* Cu2MnSe4Si (space group I-42m), neutral Cu-site vacancy, 32 atoms per supercell: DFT-r2SCAN calculated widest gap near the Fermi level 0.982 eV, calculated gap between filled and empty levels 0.000 eV
* AgCNO (space group P2_1/m), Ta atom occupying an Ag lattice site, 1-in-8 replacement: HSE06+D3(BJ) (remark: doubtful) calculated widest gap near the Fermi level 1.094 eV